## α-quartz SiO2(0001) with 9.7 geminal silanols per nm², surface O atom (bonded to H and Si, and to B of the adsorbate; donating an H bond to O; level with the adsorbate-free surface's top heavy atom) beside intact adsorbed BCl3, coverage 0.70 per nm²
r2SCAN on r2SCAN+rVV10 geometries results
O Bader charge (ground state): -1.55 e
net Bader charge of the core-ionized oxygen atom, core-hole charge included: -0.94 e